Task: estimate the r2SCAN+rVV10//rev-vdW-DF2 result for CC(O)O* → CO2* + C* on Ir(211) (remark: not checked against measurements).
Answer: reaction energy (each species adsorbed separately) -0.02 eV